Calculated properties

gas-phase ion-pair formation e⁻ + HfEt(NMe2) → Hf(NMe2)⁺ + C2H5⁻ + e⁻ by r2SCAN-D4//ωB97X-D3(BJ) (remark: not checked against measurements; the spin-orbit correction may lower a closed shell slightly too much) → thermochemical reaction threshold ΔE(0 K) 9.01 eV